Compound & System & Functional & Remark & Result \\
\hline
Ge(001)-(2×1), bare except at the reaction site & reaction SiH2Cl* → SiHCl* + H* (decomposition of an adsorbed fragment; the group's H moves to a surface Ge atom that is bonded to its site, and its Si atom bonds to a surface Ge atom that is bonded to its site) at neighbouring atoms of two dimers in one row (Ge-SiH2Cl and Ge-Cl), 2.56 nm² cell & RPBE//r²SCAN+rVV10 & not checked against measurements & ΔE_rxn, product at the best site found -0.05 eV \\
clean (001) surface of C54-type TiSi₂ & reaction HfCl4 → HfCl3* + Cl* at a full inhibitor layer of bis(dimethylamino)dimethylsilane (bound by SiMe2(NMe2)2 → SiC4H12N* + C2H6N*; 1.3 per nm²), less one molecule per cell,, 1.57 nm² cell & optB88-vdW//r²SCAN+rVV10 & not checked against measurements; its electronic state is in doubt; the slab has a lower form & ΔE_r for forming the adsorbed products from the non-interacting reactants -3.56 eV \\
the reaction Zn(C2H5)(hfac)* → Zn(C2H5)* + hfac* on Ru(0001) & hfac: hexafluoroacetylacetonate & rev-vdW-DF2 & this method puts whole depositions too far uphill & reaction energy relative to isolated adsorbed species, without coadsorbate interactions -0.07 eV \\
Si(100)-(2×1) with H-Si-Si-H surface dimers (one H per dimer atom) & reaction Si-H* + Ru(tmm)(CO)3 → Si-Ru(CO)3(tmm·H)* (Ru(tmm)(CO)3 = tricarbonyl(trimethylenemethane)ruthenium), 1.18 nm² cell & r²SCAN+rVV10 & not checked against measurements & ΔE_r for forming the adsorbed products from the non-interacting reactants -0.75 eV \\
CO* → C* + O* on Ni(111) & - & rev-vdW-DF2 & not checked against measurements & reaction energy relative to isolated adsorbed species, without coadsorbate interactions 1.17 eV \\
the reaction cyclo[CH2CH2CHCHCH]* → CpH* + H* on Mo(321) & - & r²SCAN+rVV10//rev-vdW-DF2 & not checked against measurements & reaction energy relative to isolated adsorbed species, without coadsorbate interactions -0.54 eV \\
cyclo[CH₂CHCHCHCH₂CHCHCH]* + O* → cyclo[CCHCH₂CHCHCHCH₂CH]* + OH* on Rh(111) & - & RPBE//rev-vdW-DF2 & not checked against measurements & reaction energy relative to isolated adsorbed species, without coadsorbate interactions 0.41 eV \\
surface step SiHOC(CF₃)(CHC(CF₃)(O))* → SiOC(CF₃)(CHC(CF₃)(O))* + H* on the Ir(111) surface & - & r²SCAN+rVV10//rev-vdW-DF2 & not checked against measurements & reaction energy relative to isolated adsorbed species, without coadsorbate interactions -0.12 eV \\
reaction AlI₃* + NiCl₂* → AlClI₃* + NiCl* on the Al/Ni-terminated NiAl(110) surface & - & RPBE//rev-vdW-DF2 & this method puts whole depositions too far uphill; an adsorbate has partly split & reaction energy relative to isolated adsorbed species, without coadsorbate interactions -0.07 eV \\
the reaction CF2* → CF* + F* on Cu(111) & - & RPBE//rev-vdW-DF2 & not checked against measurements & reaction energy relative to isolated adsorbed species, without coadsorbate interactions -0.17 eV \\
adsorbate-free Si₀.₅Ge₀.₅(100) with p(2×2) dimer buckling & reaction SiH4 → SiH3* + H*, 1.22 nm² cell & HSE06-D3(BJ)//r²SCAN+rVV10 & not checked against measurements; one random arrangement of the alloy & ΔE_r for forming the adsorbed products from the non-interacting reactants -1.95 eV \\
Ag(111) + 0.9 Br nm⁻² (terrace) & etch step *AgBr + *Br → AgBr2(g) (the Ag is an adatom, and takes Br from the terrace), 1.15 nm² cell & r²SCAN+rVV10 & not checked against measurements; the open-shell product is less sure & reaction energy with the separated products as the final state 3.82 eV; E_des of the gaseous product 3.84 eV; desorption energy of the gas-phase product from its most stable adsorbed configuration found 3.93 eV \\
a-SiO₂ & reaction Si-O + HF → Si-F + H-O of one molecule with one Si-O bond, at one 1.62 Å bond picked as typical, with the attacked Si bonded to 4 O, and the leaving O to 2 Si at an angle of 128° to the bond & r²SCAN+rVV10 & this method missed its lab check on reaction energies; a learned potential made the glass & ΔE_r with respect to the isolated gas molecule and the empty glass host (exothermic if < 0) 0.22 eV \\
the reaction CH3CH2CH2* → CH3CHCH2* + H* on Si-terminated MnP-type RhSi(011) (axes b < a < c) & - & optB88-vdW//rev-vdW-DF2 & not checked against measurements & reaction energy relative to isolated adsorbed species, without coadsorbate interactions 0.56 eV \\
Si₀.₂₅Ge₀.₇₅(001)-(2×1) at the Si in-plane lattice parameter (ε = −3.0%), otherwise clean & reaction Cl* + H* → HCl(g) (recombinative desorption) at neighbouring atoms of two dimers in one row (Si-Cl and Si-H), 2.36 nm² cell & rev-vdW-DF2//r²SCAN+rVV10 & not checked against measurements; a state with two lone dangling bonds may have a lower, spin-polarized form; one random arrangement of the alloy & energy change of reaction, final state = separated products 2.36 eV; ΔE_r to the adsorbed product state, prior to desorption 2.02 eV; product desorption energy 0.34 eV \\
decomposition of surface-bound COOH to surface-bound COH and oxygen adatom on W(110) & - & optB88-vdW//rev-vdW-DF2 & not checked against measurements & reaction energy relative to isolated adsorbed species, without coadsorbate interactions -1.67 eV \\
a-Si₂N₂O & reaction Si-O + HBr → Si-Br + H-O of one molecule with one Si-O bond, at one 1.64 Å bond picked as typical, with the attacked Si bonded to 1 O and 3 N, and the leaving O to 2 Si at an angle of 126° to the bond & r²SCAN on r²SCAN+rVV10 geometries & the same calculation in r2SCAN+rVV10 missed its lab check on reaction energies; a learned potential made the glass; other bonds change too & ΔE_r with respect to the isolated gas molecule and the empty glass host (exothermic if < 0) 1.90 eV \\
reaction Mo((CH3)3CN)2(N(CH3)2)2(NH3)* → Mo((CH3)3CN)2(HN(CH3)2)(N(CH3)2)(NH2)* on Mo/N-terminated β-Mo2N(001) & - & r²SCAN+rVV10//rev-vdW-DF2 & this method puts whole depositions too far uphill; the program warned about an electronic state & reaction energy relative to isolated adsorbed species, without coadsorbate interactions 0.10 eV \\
amorphous SiBCN with 8 at.% H (Si₂₈B₂₄N₅₄C₈H₁₀ model) & reaction B-N + H2O → B-OH + H-N of one molecule with one B-N bond, at one 1.49 Å bond picked as typical, with the attacked B bonded to 2 N and 1 C, and the leaving N to 1 B and 2 Si at angles of 104° and 129° to the bond & r²SCAN+rVV10 & this method missed its lab check on reaction energies; the glass is a bond-switching model; this glass's gap and easiest reactions may be those of defects & ΔE_r with respect to the isolated gas molecule and the empty glass host (exothermic if < 0) -0.81 eV \\
CH₃CH* dissociation into CH₃* and CH* on the Al-terminated θ-CuAl₂(001) surface & - & rev-vdW-DF2 & not checked against measurements & reaction energy relative to isolated adsorbed species, without coadsorbate interactions -0.10 eV \\
elementary step *HBr → *Br + *H on the Si-terminated tetragonal MoSi₂(112) surface & - & RPBE//rev-vdW-DF2 & not checked against measurements & reaction energy relative to isolated adsorbed species, without coadsorbate interactions -1.80 eV \\
the reaction SiH2I2* → SiHI2* + H* on Co/Si-terminated CoSi(100) & - & r²SCAN+rVV10//rev-vdW-DF2 & not checked against measurements; an adsorbate has partly split; the slab's lower magnetic state isn't used & reaction energy relative to isolated adsorbed species, without coadsorbate interactions -0.28 eV \\
hydrogenated amorphous silicon carbide (SiC:H) with 42% H (modelled as Si40C44H60) & reaction Si-H + H2 → Si-H + H2 of one molecule with one Si-H bond, at one 1.48 Å bond picked as typical, with the attacked Si bonded to H at 1.48, C at 1.85, C at 1.87 and C at 1.89 Å, and the leaving H to 1 Si & r²SCAN on r²SCAN+rVV10 geometries & the same calculation in r2SCAN+rVV10 missed its lab check on reaction energies; the glass is a bond-switching model; an exchange, so it measures only a rearrangement of the glass & overall reaction energy from the separated molecule and glass to the reacted glass and gaseous by-product (negative if exothermic) 0.00 eV \\
Hf(NH)I₂(a) → Hf(NH)I(a) + I(a) on HfN(100)-Hf/N & - & r²SCAN+rVV10//rev-vdW-DF2 & this method puts whole depositions too far uphill; the program warned about an electronic state & reaction energy relative to isolated adsorbed species, without coadsorbate interactions -0.04 eV \\
surface reaction AlH₃F* → AlH₃* + F* on the Al-terminated γ-TiAl(110) surface & - & rev-vdW-DF2 & this method puts whole depositions too far uphill; a bond is so stretched that an adsorbate may be little more than its pieces & reaction energy relative to isolated adsorbed species, without coadsorbate interactions 0.73 eV \\
reaction Ti(N(CH3)2)(Cp)* → Ti(Cp)* + N(CH3)2* on Si-terminated TiSi(210) (axes b < c < a) & - & RPBE//rev-vdW-DF2 & this method puts whole depositions too far uphill & reaction energy relative to isolated adsorbed species, without coadsorbate interactions 0.60 eV \\
bare bixbyite In2O3(111) & ligand transfer O* + SOCl2 → O-SOCl* + Cl*, which hands Cl to a top In atom (originally bonded to 5 O), 1.78 nm² cell & rev-vdW-DF2//r²SCAN+rVV10 & not checked against measurements; the ligand ends on another atom & reaction energy from the separated reactants to the product -2.14 eV; lowest reaction energy found among the sites, separated reactants to product -2.34 eV \\
amorphous HfO₂ with 6.7×10¹⁴ OH/cm² & reaction O-H* + Ru(EtCp)2 → O-Ru(EtCp)* + EtCpH (Ru(EtCp)2 = bis(ethylcyclopentadienyl)ruthenium) at a full inhibitor layer of trimethoxy(propyl)silane (bound by Si(nPr)(OMe)3 + H* → SiC5H13O2* + CH4O; 2.5 per nm²), less one molecule per cell,, 1.19 nm² cell & ωB97M-V//r²SCAN+rVV10 & not checked against measurements; a surface atom is drawn up, over an unknown barrier; one patch of a glass that a learned potential made & ΔE_r for forming the adsorbed products from the non-interacting reactants 1.91 eV \\
elementary step H₂O* + Cl* ⟶ HCl* + OH* on Ni-terminated δ-phase Ni₂Si(100) (axes b < a < c) & - & optB88-vdW//rev-vdW-DF2 & not checked against measurements & reaction energy relative to isolated adsorbed species, without coadsorbate interactions 0.78 eV \\